| Crystal | Space group | System | Method | Result |
|---|---|---|---|---|
| CdSbS2Cl | No. 62 | Li atom occupying a Cd lattice site (Li_Cd) | r2SCAN with HSE06 band edges | (0/−1) defect level above the top of the valence band 0.05 eV; (0/−1) defect level below the bottom of the conduction band 2.36 eV |
| SrZnSn(PO4)2 | No. 2 | In atom occupying a Sn lattice site (In_Sn) | HSE | (+1/−1) defect level above the top of the valence band 2.20 eV; (+1/−1) defect level below the bottom of the conduction band 2.32 eV |